DFT results

| Compound | Symmetry | System | Method | Remark | Result |
|---|---|---|---|---|---|
| OH-terminated α-quartz SiO<sub>2</sub>(0001) (geminal silanols, 9.7 OH/nm²) | - | etch step (*O)Si(OH)3 + H2O(g) + NH3(g) → *OH + NH3(g) + Si(OH)4(g) (H2O breaking the last Si-O back bond, with NH3 as the proton's relay; once the site has reacted with 1 H2O), 1.44 nm² supercell | HSE06-D3(BJ)//r²SCAN+rVV10 with a ωB97M-V cluster correction | r2SCAN+rVV10 missed its lab check on barriers; other bonds change too | reverse barrier height measured from the adsorbed product state 0.37 eV; overall E<sub>a</sub> (max. rise from any state to a later one, incl. desorption) 1.99 eV |
| the gas-phase dissociation ZnEt2(NCMe)⁺ → ZnEt(NCMe) + C2H5⁺ | - | NCMe: acetonitrile | ωB97M-V//ωB97X-D3(BJ) | not checked against measurements | dissociation energy at 0 K 3.88 eV |
| 3C-SiC | F-43m | Cr on C's site, charge +1, 3 unpaired electrons, Cr relaxed off the site, like an interstitial beside a vacancy, no free-carrier scattering, 1e20 defects/cm³ | PBEsol (partly with r²SCAN force constants) + T-matrix and Boltzmann transport | the same calculation in r2SCAN missed its lab check on dopants that give free carriers; leaves out scattering by the defect's spin or reorientation | average phonon-defect scattering rate at 2 THz due to the mass difference only 0.17 ns⁻¹; average phonon-defect scattering rate at 3 THz due to the mass difference only 1.0 ns⁻¹; average phonon-defect scattering rate at 4 THz due to the mass difference only 4.5 ns⁻¹; average phonon-defect scattering rate at 6 THz due to the mass difference only 61 ns⁻¹; average phonon-defect scattering rate at 8 THz due to the mass difference only 90 ns⁻¹; average phonon-defect scattering rate at 12 THz due to the mass difference only 44 ns⁻¹ |
| wurtzite AlN with Mg on 8.33% of the cation sites and Ti on 8.33% of the cation sites | - | (0001) film at 0% biaxial strain, one quasi-random Al40Mg4Ti4N48 cell, lowest unconstrained path found for polarization reversal in 48 formula units | LDA | not checked against measurements | polarization reversal barrier 80.4 meV per formula unit |
| nitrogen substituting for oxygen in amorphous indium zinc oxide with In:Zn = 2:1 | - | O site originally coordinated by three In at 2.11, 2.14 and 2.16 Å and one Zn at 2.39 Å | DD-PBE0 | a learned potential made the glass; not checked against measurements, and a related check on crystals missed; a single hole may be bound too weakly; one site in one model | effective Hubbard correlation energy U of the defect 0.33 eV |
| F-43m 3C-SiC with P impurities filling 3.7% of the C sites (N_P = 1.8×10²¹ cm⁻³) | - | periodic neutral impurities, r2SCAN lattice of the undoped host, spin-orbit coupling neglected | LAK on r²SCAN geometries | not checked against measurements | calculated forbidden energy gap of the dopant-free host 2.132 eV |
| corundum-type gallia | - | aluminum incorporated on the gallium sublattice | r²SCAN with HSE06 band edges | - | upper limit of the stable charge-state range 1 e; minimum stable charge state 0.00 e |
| gaseous GeCl2(NH2)⁺ | - | cation of: amidodichlorogermanium | ωB97M-V//ωB97X-D3(BJ) | - | spin degeneracy of the electronic ground state 1 |
| underdense amorphous InGaZnO<sub>4</sub> of density 5.53 g/cm³ | - | O atom (bonded to 2 Ga and 1 Zn at 1.84 to 2.01 Å), defect-free, melt-quenched sample 5 | r²SCAN | such values missed their lab check; a learned potential made the glass | ¹⁷O C_Q 4.54 MHz; EFG tensor asymmetry 0.25 |
| amorphous SrTiO3 | - | reaction Ti-O + H2O → Ti-OH + H-O of one molecule with one Ti-O bond, at one 1.87 Å bond picked as typical, with the attacked Ti bonded to 4 O, and the leaving O to 2 Ti and 2 Sr at angles of 89°, 91° and 136° to the bond, at the transition state | r²SCAN+rVV10 | a learned potential made the glass; other bonds change too; leaves out any barrier to the bond's final parting; a higher saddle may lie on the way | partial charge of the attacked titanium from Bader analysis 2.14 e; Bader charge on the leaving O atom -1.32 e; Bader effective charge of the O atom originating from the molecule -1.39 e; Bader charge q(H) of the transferred atom 0.62 e |
| w-aluminium nitride | - | boron incorporated on the aluminum sublattice adjacent to a missing aluminum atom, charge -2, spin 1/2, about C1 symmetry, nucleus: Al with 4 N at 1.87 to 1.95 Å, 1.95 Å from the atom with the most spin | r²SCAN on HSE06 geometries | - | ²⁷Al quadrupolar coupling constant 5.73 MHz; atomic spin population (Voronoi partitioning) 0.000 electrons |
| Mo | Im-3m | N migration by the interstitial mechanism | RPBE on rescaled r²SCAN geometries | the same calculation in r2SCAN missed its lab check on diffusivities | migration barrier for 3D diffusion without ZPE correction 0.75 eV; migration energy E<sub>m</sub> for three-dimensional diffusion including r2SCAN ZPE 0.73 eV |
| gas-phase reaction Hf(MeCp)2(CH3)2 + B(OH)(OSiH3)2 → Hf(OB(OSiH3)2)(MeCp)(CH3)2 + MeCpH | - | second reactant: a molecular model of boron's hydroxyl; surface modeled: silica; MeCpH: 1-methylcyclopentadiene | PW6B95-D3(BJ)//ωB97X-D3(BJ) | not checked against measurements; part of the path wasn't followed, so the barrier may be higher | ΔH‡(298 K) relative to separated reactants on the singlet surface 85.7 kJ/mol |
| In adatom on freestanding h-BN monolayer with one missing hexagonal ring (six atoms) | - | - | RPBE on r²SCAN+rVV10 geometries | the same calculation in r2SCAN+rVV10 missed its lab check | binding strength at the deepest site, measured from the isolated atom (positive if bound) 3.50 eV; energy of the lowest-energy site referenced to the adatom on the pristine sheet -3.61 eV |
| the gas-phase protolysis NbI5 + N2H4 → Nb(NH2NH)I4 + HI | - | - | ωB97X-D3(BJ) | - | entropy of reaction at 298 K and 1 bar -24.0 J/(mol K); ZPE contribution to the enthalpy of reaction -10.5 kJ/mol |
| Σ9(11 11 -1)/(-1-11)[1-10] asymmetric tilt GB in fcc Rh | - | - | PBEsol + Landauer transport | the same calculation in r2SCAN missed its lab check | AR 0.408 fΩ m²; mean electron reflectance with the (11 11 -1) grain as the incident side 48.9 %; mean electron reflectance with the (-1-11) grain as the incident side 46.6 %; specific Landauer conductance (per unit area) 1.172 ×10¹⁵ S/m² |
| an isolated pair of neutral H and Ge atoms | - | lowest electronic state found, relative to the separate atoms | scalar-relativistic MP2 | not checked against measurements | interatomic potential at 0.25 Å 421.3 eV; interatomic potential at 0.3 Å 272.8 eV; interatomic potential at 0.35 Å 185.3 eV; interatomic potential at 0.4 Å 131.2 eV; interatomic potential at 0.45 Å 96.28 eV; interatomic potential at 0.5 Å 72.52 eV |
| gas-phase reaction GeH2(SMe2) → GeH2 + Me2S | - | - | a collision-limit estimate on ωB97M-V//PBE0-D3(BJ) | not checked against measurements | log₁₀ of the upper-bound high-pressure-limit rate coefficient in s⁻¹ at 200 °C 6.8; log₁₀ of the upper-bound high-pressure-limit rate coefficient in s⁻¹ at 300 °C 8.6; log₁₀ of the upper-bound high-pressure-limit rate coefficient in s⁻¹ at 400 °C 9.8 |
| gas-phase dissociative ionization e⁻ + Me2S2 → SMe⁺ + SMe + 2 e⁻ | - | parent molecule: dimethyl disulfide | B2GP-PLYP-D3(BJ)//ωB97X-D3(BJ) | not checked against measurements | minimum energy thermochemically required for the reaction at 0 K 11.77 eV |
| unsupported (011) nanosheet comprising 8 cationic layers of m-Hf<sub>0.5</sub>Zr<sub>0.5</sub>O<sub>2</sub> (P21/c) | - | Hf/Zr alternating plane by plane, after adsorption of 2 H<sub>2</sub>O per side per 38 Å² cell | r²SCAN+rVV10 | not checked against measurements; sensitive to the arrangement of H | ⟨d<sub>bond</sub>⟩ in cation layer 1 from the higher-E<sub>vac</sub> face 2.099 Å; ⟨d<sub>bond</sub>⟩ in cation layer 2 from the higher-E<sub>vac</sub> face 2.127 Å; ⟨d<sub>bond</sub>⟩ in cation layer 3 from the higher-E<sub>vac</sub> face 2.132 Å; ⟨d<sub>bond</sub>⟩ in cation layer 4 from the higher-E<sub>vac</sub> face 2.132 Å; ⟨d<sub>bond</sub>⟩ in cation layer 5 from the higher-E<sub>vac</sub> face 2.132 Å; ⟨d<sub>bond</sub>⟩ in cation layer 6 from the higher-E<sub>vac</sub> face 2.132 Å |
| the gas-phase dissociation SiF3(OiPr) → SiF3 + OiPr | - | - | B2GP-PLYP-D3(BJ)//ωB97X-D3(BJ) | not checked against measurements | bond dissociation energy at 0 K 5.48 eV |
| clean β-Si<sub>3</sub>N<sub>4</sub>(0001) slab | - | surface Si atom (bonded to 3 N, and to Br of the adsorbate; 0.2 Å below the adsorbate-free surface's top heavy atom) beside reacted HBr (split into Br (on Si) and H (on N)), adsorbed at an areal density of 0.67/nm² | HSE06 ΔSCF on r²SCAN+rVV10 geometries | its lab check passed, but had no case like this; the surface is metastable, as it has a lower form; other products may be lower | Si 2p3/2 XPS binding energy referred to the vacuum level of the surface before adsorption and calibrated to a single measured peak 107.62 eV; Si 2p3/2 BE shift from the substrate signal 0.81 eV |
| the reaction Mo(CH3NCH2)(N(CH3)2)* → Mo(N(CH3)2)* + CH3NCH2* on Si-terminated Mo3Si(110) | - | - | r²SCAN+rVV10//rev-vdW-DF2 | this method puts whole depositions too far uphill | reaction energy relative to isolated adsorbed species, without coadsorbate interactions 0.63 eV |
| amorphous HfO<sub>2</sub> with 6.7 OH/nm² | - | inhibitor layer of imidazole (bound by imidazole + OH* → C3H3N2* + H2O), 1.19 nm² surface unit cell | HSE06-D3(BJ)//r²SCAN+rVV10 | r2SCAN+rVV10 missed its lab check on layers' densities and losses; one patch of a glass that a learned potential made; the full layer is unfavourable at 200 °C and 100 Pa | reaction energy per added molecule from 2.5 to 3.3 per nm² 0.41 eV; reaction energy per added molecule from 3.3 to 4.2 per nm² 0.72 eV |